Within RPBE//r2SCAN+rVV10, the reaction I* + H* → HI(g) (recombinative desorption) at the two atoms of one dimer (Ge-I and Sn-H) on otherwise H-covered Ge(001)-2×1 (2.56 nm² cell) (remark: r2SCAN+rVV10 missed its lab check on barriers) is found to have an activation energy Ea of 1.26 eV, a reverse barrier from the adsorbed products of 0.01 eV and an Ea,overall incl. desorption (largest energy increase from any state to a later one) of 1.28 eV.

Within r²SCAN, oxygen-site silicon in rutile GeO2 (space group P42/mnm, tetragonal) is found to have a N_unpaired (q = +6) of 0.0.

Within harmonic transition-state theory on r2SCAN+rVV10//rev-vdW-DF2, the reaction MoOI3* → MoOI2* + I* on Mo/Si-terminated tetragonal MoSi2(110) (remark: the same calculation in rev-vdW-DF2 missed its lab check on barriers) is found to have a base-10 logarithm of the forward reaction rate constant in s⁻¹ at 200 °C of 10.7, a base-10 logarithm of the forward reaction rate constant in s⁻¹ at 300 °C of 11.0, a base-10 logarithm of the forward reaction rate constant in s⁻¹ at 400 °C of 11.2 and a log10 of the reverse rate coefficient in s⁻¹ per surface site at 300 °C, for unit coverages of the reacting species of 12.0.

Within HSE06, interstitially incorporated C close to where the SiO2 film meets the 4H-SiC(11-20) substrate (depth 0.7 Å in 4H-SiC (interface 2), coordination 1C+3Si for q = +2, 1C+3Si for q = -2) (remark: one site in one model; a metastable level; includes a wider rearrangement of the stack; the defect moves or rebonds away from this site; not converged with the cell's size; this method missed its lab check; includes rebonding) is found to have a configuration coordinate displacement ΔQ for the 0/-1 transition of 12.6 amu^½ Å.

Zn_i near the a-HfO2/a-In3GaZn2O8 interface (0.2 Å into the amorphous HfO2 from interface 2, bonded to 4 O at charge +2) was studied in HISS (remark: one site in one model; shallow levels aren't counted), where its equilibrium charge state over the entire bandgap of amorphous In3GaZn2O8 equals 2 e.

Within HSE06 ΔSCF on r2SCAN geometries, aluminum-site yttrium next to aluminum-site calcium in corundum (Al2O3) (charge -1, atom: Ca with 6 O at 2.06 to 2.34 Å, part of the defect) (remark: such values missed their lab check, which had only other elements) is found to have a Ca 2p BE shift referenced to the calcium-on-aluminum defect with charge -1 of 0.08 eV.

substrate-free 1L-GaTe with one adsorbed Al atom was studied in rev-vdW-DF2 (remark: the same atoms are lower as another defect; not checked against measurements), where its neutral defect formation energy referenced to fcc Al equals 2.02 eV.

Ru(C3H2O4)(OH)(H2O)4⁻ (aq) (octahedral, singlet, ligand bound by 1 carboxyl O; ligand, in any protonation state: malonate) was studied in ωB97M-V/SMD//B3LYP-D4 with no outer waters, where its energy of the highest occupied molecular orbital equals -7.250 eV, its LUMO energy level (E_LUMO, potentially a diffuse state) equals 0.673 eV, its solvation free energy (continuum model) equals -380.5 kJ/mol and its molecular dipole moment referenced to the center of mass equals 19.18 D.

Within r²SCAN, Ge-doped InN (P63mc, 6.25% of In sites substituted, 2.0×10²¹ cm⁻³) (periodic dopants in the neutral charge state, lattice vectors of the r2SCAN-relaxed undoped host, spin-orbit effects omitted) (remark: not checked against measurements) is found to have a Fermi velocity relative to that of the undoped band, corrected for supercell zone folding of 0.99, an unfolded spectral weight at the Fermi level of 91 %, a fraction of the band's weight on germanium at the Fermi surface of 3.6 % and a projection of the pristine host band onto the atom the dopant replaces, at the Fermi surface of 2.5 %.

Within r²SCAN, an oxygen vacancy defect next to hafnium-site scandium in ordered Hf0.5Zr0.5O2 (space group Pc, monoclinic) (O position, neighbour shell 2 Hf + 1 Zr averaging 2.11 Å, spin moment 1 μB at q = -2, 0 μB at q = -3, metastable at q = -2) (remark: the pair isn't bound at some charges; from an extrapolated curve; such barriers missed their lab check, and real ones can be far lower) is found to have a Marcus electron-capture barrier, q = -2 of 0.15 eV.

Within PBEsol, the Mg cluster of 2 atoms on β-Si3N4(10-10) carrying 4.5 NH2/nm² and 4.5 NH/nm² (prior to any reaction with the substrate) (remark: the same calculation in r2SCAN+rVV10 missed its lab check) is found to have an energy of the heaped or upright form relative to the flat-lying form of -0.14 eV.

NF3 on clean hexagonal La2O3(0001) (molecular adsorbate, areal density 0.83 nm⁻²) was studied in rev-vdW-DF2//r2SCAN+rVV10 (remark: not checked against measurements; at best metastable, as a reacted form is lower in r2SCAN+rVV10), where its ΔE_ads (negative means binding) equals -0.24 eV.

A Ga atom (bonded to 4 O; 3.75 Å from the defect) at interstitial H (charge -1; as a hydroxyl; nearest metals Ga at 2.5 Å, In at 2.7 Å, Ga at 2.7 Å, Ga at 2.9 Å and Ga at 2.9 Å) in amorphous In-Ga-O with In:Ga = 1:5 was studied in r²SCAN (remark: such values missed their lab check; a learned potential made the glass; metals trap two of the electrons, and in HSE06 such forms are almost never as stable as charge +1), where its ⁷¹Ga quadrupolar coupling constant C_Q equals -14.9 MHz and its EFG asymmetry parameter η equals 0.50.

Within PBEsol ΔSCF on r2SCAN+rVV10 geometries, a surface Co atom (bonded to 7 Si, and to I of the adsorbate; 0.5 Å below the adsorbate-free surface's top heavy atom; one of 2 alike) beside intact adsorbed HfI4 on clean CoSi2(111) with the surface stacking sequence Si/Co/Si (surface concentration Γ = 0.91 nm⁻²) (remark: its lab check passed, but had no case like this; its calibration, in a metal, may not carry over; at best metastable, as a reacted form is lower) is found to have a BE(Co 2p3/2) relative to the Fermi edge with single-line experimental calibration of 778.36 eV.

the reaction Ni(CO)4* → Ni(CO)3* + CO* on Ni/Si-terminated NiSi(111) precovered with 2.6 N(CH3)2 per nm² (1.16 nm² cell) was studied in harmonic transition-state theory on r2SCAN+rVV10//rev-vdW-DF2 (remark: the same calculation in rev-vdW-DF2 missed its lab check on clean surfaces' barriers; the layer rearranges into a higher form than its reference, and a lower one may exist; may be too fast, as any rise to the separated fragments isn't counted), where its base-10 logarithm of the forward reaction rate constant in s⁻¹ at 200 °C equals 9.1, its base-10 logarithm of the forward reaction rate constant in s⁻¹ at 300 °C equals 9.2 and its base-10 logarithm of the forward reaction rate constant in s⁻¹ at 400 °C equals 9.2.

a vacant N site near the interface of Si3N4 on both polar faces of Al0.25Ga0.75N (IF 1, metal-face (0001) Al0.25Ga0.75N against Si3N4, depth 3.9 Å in Al0.25Ga0.75N, NN: 4 Ga) was studied in r²SCAN (remark: one site in one model; shallow levels aren't counted), where its stable charge state at the VBM of Al0.25Ga0.75N equals 3 e and its charge state with the lowest formation energy for EF at the CBM of Al0.25Ga0.75N equals -1 e.